TiLaSi₃ (P6₃/mmc)
functional: r²SCAN
mean Bader charge on lanthanum atoms: 1.51 e
mean Bader charge on titanium atoms: 1.21 e
mean Bader charge on silicon atoms: -0.91 e

CaO₂ (Pna2₁)
functional: r²SCAN
mean Bader charge on calcium atoms: 1.60 e
mean Bader charge on oxygen atoms: -0.80 e

Mo₆Nb₅Sc (Immm)
functional: r²SCAN
mean Bader charge on scandium atoms: 1.36 e
mean Bader charge on niobium atoms: 0.51 e
mean Bader charge on molybdenum atoms: -0.65 e

Cs₂PbSe₂O₆ (R3̄m)
functional: r²SCAN
mean Bader charge on cesium atoms: 0.88 e
mean Bader charge on lead atoms: 1.44 e
mean Bader charge on selenium atoms: 1.94 e
mean Bader charge on oxygen atoms: -1.18 e

Zn₄Ag₂Ca₃ (C2/m)
functional: r²SCAN
mean Bader charge on calcium atoms: 1.36 e
mean Bader charge on silver atoms: -1.01 e
mean Bader charge on zinc atoms: -0.51 e

Mo₂OF₈ (C2/m)
functional: r2SCAN+U+rVV10
mean Bader charge on molybdenum atoms: 2.89 e
mean Bader charge on oxygen atoms: -0.93 e
mean Bader charge on fluorine atoms: -0.61 e

RhMgP (Pnma)
functional: r²SCAN
mean Bader charge on magnesium atoms: 1.66 e
mean Bader charge on rhodium atoms: -0.72 e
mean Bader charge on phosphorus atoms: -0.93 e

La4CoNi (P21/m)
functional: r²SCAN
mean Bader charge on lanthanum atoms: 0.68 e
mean Bader charge on cobalt atoms: -1.35 e
mean Bader charge on nickel atoms: -1.35 e

AlRh₄Si₃ (R3)
functional: r²SCAN
mean Bader charge on rhodium atoms: -1.05 e
mean Bader charge on aluminum atoms: 2.14 e
mean Bader charge on silicon atoms: 0.69 e

BiCo(PO4)2 (P-3m1)
functional: r2SCAN+U
mean Bader charge on bismuth atoms: 2.15 e
mean Bader charge on cobalt atoms: 1.90 e
mean Bader charge on phosphorus atoms: 3.89 e
mean Bader charge on oxygen atoms: -1.48 e

ZrNaKSe₃ (C2/c)
functional: r2SCAN+rVV10
mean Bader charge on potassium atoms: 0.84 e
mean Bader charge on sodium atoms: 0.85 e
mean Bader charge on zirconium atoms: 2.00 e
mean Bader charge on selenium atoms: -1.23 e

VHf₃Se₈ (R3̄m)
functional: r2SCAN+rVV10
mean Bader charge on hafnium atoms: 2.06 e
mean Bader charge on vanadium atoms: 1.46 e
mean Bader charge on selenium atoms: -0.95 e

MnSiO₃ garnet
functional: r2SCAN+U
mean Bader charge on manganese atoms: 1.58 e
mean Bader charge on silicon atoms: 3.32 e
mean Bader charge on oxygen atoms: -1.63 e

LaPdSbO6 (P312)
functional: r²SCAN
mean Bader charge on lanthanum atoms: 2.31 e
mean Bader charge on palladium atoms: 1.53 e
mean Bader charge on antimony atoms: 3.03 e
mean Bader charge on oxygen atoms: -1.14 e

Bi₂Pd₂Sr (P4/nmm)
functional: r2SCAN+rVV10
mean Bader charge on strontium atoms: 1.44 e
mean Bader charge on palladium atoms: -0.67 e
mean Bader charge on bismuth atoms: -0.05 e

Cr₂YSiC (Cmcm)
functional: r²SCAN
mean Bader charge on yttrium atoms: 1.82 e
mean Bader charge on chromium atoms: 0.60 e
mean Bader charge on silicon atoms: -1.33 e
mean Bader charge on carbon atoms: -1.69 e

ordered CaW₀.₅Mo₀.₅O₃ (P2₁/c)
functional: r2SCAN+U
mean Bader charge on calcium atoms: 1.60 e
mean Bader charge on tungsten atoms: 2.84 e
mean Bader charge on molybdenum atoms: 1.98 e
mean Bader charge on oxygen atoms: -1.34 e

RbGdP2S6 (P-1)
functional: r2SCAN+rVV10
mean Bader charge on rubidium atoms: 0.83 e
mean Bader charge on gadolinium atoms: 1.97 e
mean Bader charge on phosphorus atoms: 1.36 e
mean Bader charge on sulfur atoms: -0.92 e

Pd₅Ba₄As₅ (Cmcm)
functional: r²SCAN
mean Bader charge on barium atoms: 1.32 e
mean Bader charge on palladium atoms: -0.42 e
mean Bader charge on arsenic atoms: -0.63 e

LiErSe2 (R-3m)
functional: r²SCAN
mean Bader charge on lithium atoms: 0.91 e
mean Bader charge on erbium atoms: 1.90 e
mean Bader charge on selenium atoms: -1.40 e

MgScLaGe₂ (I4̄m2)
functional: r²SCAN
mean Bader charge on lanthanum atoms: 1.42 e
mean Bader charge on scandium atoms: 1.37 e
mean Bader charge on magnesium atoms: 1.47 e
mean Bader charge on germanium atoms: -2.13 e

GaAg₂Sr (Pnma)
functional: r²SCAN
mean Bader charge on strontium atoms: 1.37 e
mean Bader charge on silver atoms: -0.58 e
mean Bader charge on gallium atoms: -0.20 e

C20H34N2NiO4P2S4 (P-1)
functional: r2SCAN+rVV10
mean Bader charge on sulfur atoms: -0.94 e

FrPbSn (P4/nmm)
functional: r²SCAN
mean Bader charge on francium atoms: 0.67 e
mean Bader charge on lead atoms: -0.14 e
mean Bader charge on tin atoms: -0.53 e